Computed values

orthorhombic ordered AlTa0.5Nb0.5O4 (Immm) by r2SCAN (remark: doubtful: it includes the strain energy of another functional's geometry) → energy of mixing from AlNbO4 and AlTaO4 in the Cmmm structure -0.266 meV/atom
ferroelectric sodium nitrite, (110) surface plane, slab thickness = 6.1 Å by r2SCAN → ionization potential 6.07 eV
TaW, (100) film, about 8 Å thick, with V for the outermost Ta by PBE → mean distance to the nearest neighbour 2.676 Å, height between the outermost atoms 6.001 Å, distance from a replaced site to the nearest atom of the rest of the film 2.643 Å
CaLaAlO4 (I4mm) by PBEsol → volume 12.0 Å³ per atom